First-principles data

According to r²SCAN+rVV10//rev-vdW-DF2, BBB adsorbate on the silicon-terminated (112) face of tetragonal-phase WSi2 (remark: the same calculation in rev-vdW-DF2 missed its lab check) has a formation energy relative to BH3(g) and H2(g) of -1.92 eV.